DFT results

## ThAg2Na2Te4 (C2/m)
r2SCAN+rVV10 results
electron effective mass at 4° from the c axis: 0.36 m_e
electron effective mass m_e* along the b direction: 0.43 m_e
effective electron mass at 4° to the a* axis: 2.3 m_e

## ScBaNaBr6 (P-31c)
r2SCAN+rVV10 results
m_e* in the ab plane: 16 m_e
m_e* along c: 13 m_e

## Sr4OI6 (P6_3mc)
r2SCAN+rVV10 results
m_e* in the ab plane: 0.84 m_e
m_e* along c: 1.1 m_e

## Cs2Gd6N2Te7 (C2/m)
r2SCAN+rVV10 results
electron effective mass m_e* along the b direction: 0.19 m_e
effective electron mass at 19° to the a direction: 5.4 m_e
electron effective mass at 19° from the normal to the ab plane: 6.1 m_e

## NpBr3F (Ima2)
r2SCAN+rVV10 results
electron mass parallel to the a-axis: 7.7 m_e
m_e* along c: 14 m_e
electron effective mass m_e* along the b direction: 16 m_e

## CuC8H16S4Br (I4)
r2SCAN+rVV10 results
m_e* in the ab plane: 1.8 m_e
m_e* along c: 1.3 m_e

## TaFeBa4O8 (Cmmm)
r2SCAN+U results
m_e* along c: 1.0 m_e
electron mass parallel to the a-axis: 9.7 m_e

## RhCsF4 (P-1)
DFT (r2SCAN) results
m_e* (13° from [011]): 10 m_e
m_e* (26° from [110]): 20 m_e
m_e* (12° from [1−11]): 41 m_e

## CdAgNaSe2 (P3m1)
r2SCAN+rVV10 results
m_e* in the ab plane: 0.11 m_e
m_e* along c: 0.15 m_e

## AlSr2H7 (C2/c)
DFT (r2SCAN) results
electron effective mass m_e* along the b direction: 0.87 m_e
m_e* (6° from [10−1]): 1.1 m_e
m_e* (26° from [101]): 1.6 m_e

## Ba3Mn2RuO9 (R3m)
r2SCAN+U results
m_e* in the ab plane: 15 m_e
m_e* along c: 32 m_e

## C8H6Br2CdN4 (Cmcm)
r2SCAN+rVV10 results
m_e* along c: 2.2 m_e
electron effective mass m_e* along the b direction: 36 m_e